First-principles data

We ran PBEsol on CuInI4 (I-4) and found that its crystallographic density Dx is 5.065 g/cm^3, its mean distance to the closest neighbouring atom is 2.603 angstrom, its unit-cell edge length a is 6.159 angstrom, its lattice constant c is 11.86 angstrom and its average In-site bond length (4 nearest neighbors) is 2.752 angstrom.

We ran r2SCAN on RuPdAl2 (Fm-3m) and found that its crystallographic density Dx is 8.019 g/cm^3, its mean distance to the closest neighbouring atom is 2.600 angstrom, its unit-cell edge length a is 6.005 angstrom and its average Ru-site bond length (8 nearest neighbors) is 2.600 angstrom.

When In2Ga3NAs4 (R3m) is calculated with r2SCAN (remark: without LO-TO splitting), the highest phonon wavenumber at q = 0 (without LO–TO splitting) is 581 cm⁻¹.

We ran r2SCAN on monoclinic Ir3Ni2 intermetallic (C2/m, monoclinic) and found that its cell volume per atom is 12.8 Å^3/atom.